Simulation summary

## monoclinic PdNiGe₂ (P2₁/m), (010) surface, 3.5 Å film
DFT (r2SCAN) results
work function Φ: 5.03 eV

## Zn2InAl2, (100) film, about 10 Å thick (on the ordered crystal's own axes), with Sn for the outermost In
HISS results
remark: doubtful
work function Φ: 4.52 eV

## VSnS4 (Pmn21), sheet, 2 layers
r²SCAN+D3(BJ) results
remark: doubtful: the cells may differ in a second way, such as a distortion that only some of them made, so their differences needn't come from the stated change
average DOS within approximately ±0.2 eV of the Fermi level: 0.161 states/eV per atom

## orthorhombic MnCo₃Ru₂ (Amm2)
DFT (r2SCAN) results
average DOS within approximately ±0.4 eV of the Fermi level: 1.210 states/eV per atom